Simulation summary

## anatase (TiO2), -2% (110) biaxial strain
r2SCAN+rVV10 results
energy difference ΔE with respect to the unstrained lattice: 7.151 meV atom⁻¹
mean in-plane normal stress in the tension-positive convention: -4.634 GPa

## Zn3STe2 (C222, orthorhombic), -2.4% (001) biaxial strain
Stillinger-Weber (force field) results
energy difference ΔE with respect to the unstrained lattice: 10.75 meV atom⁻¹
mean in-plane normal stress in the tension-positive convention: -2.956 GPa

## CuH (P6_3mc, hexagonal), +2% (10-10) biaxial strain
GGA-PBE results
energy difference ΔE with respect to the unstrained lattice: 3.136 meV atom⁻¹
mean in-plane normal stress in the tension-positive convention: 3.011 GPa

## Zr2TlC (P63/mmc), +3% biaxial strain in the (11-20) plane
GGA-PBEsol results
remark: doubtful
energy difference ΔE with respect to the unstrained lattice: 25.23 meV atom⁻¹